Compound  Space group  Theory  Energy relative to the composition-weighted average of NaCoO2 and NaInO2 in their R-3m forms [meV/atom]
Na3In2CoO6  C2/m  DFT-LDA  52.03